Calculated properties

Ti₃CrMo₂N₆ [P-6] by r2SCAN -> DOS near EF (about ±0.4 eV) 0.242 states/eV per atom, spin polarization near the Fermi level 41.27 %, maximum local spin moment 1.507 μB
Y₂GeSiO₇ [Cm], -1.5% uniaxial strain parallel to [001] by PBE (remark: doubtful) -> hole eff. mass (directional harmonic avg.) 2.885 m₀
PtNiGeSi [Pm] by PW91 -> calculated band gap 0.00 eV
Sc5AlN6 [C2/m] by PBE -> formation energy -1.74 eV atom⁻¹